compound	system	functional	remark	result
O vacancy near the HfO2/In-terminated InP(001) interface	2.1 Å into the amorphous HfO2 from interface 1, the upper cation-terminated (001) face of InP against HfO2, at a site bonded to 3 Hf	HISS	one site in one model; one charge is only metastable; includes a wider rearrangement of the stack; not converged with the cell's size; a lower structure may be missing; the same calculation in HSE06 missed its lab check	thermodynamic charge transition level ε(+2/+1) referenced to the InP valence band maximum 4.71 eV
In dangling bond (backed by two P and one O) with Si in place of the In near the interface of Al2O3 on In-terminated InP(001)	0.4 Å into the InP from interface 1, its upper cation-terminated (001) face against Al2O3	HSE06	one site in one model; this method missed its lab check	thermodynamic charge transition level ε(+1/0) referenced to the InP valence band maximum 0.84 eV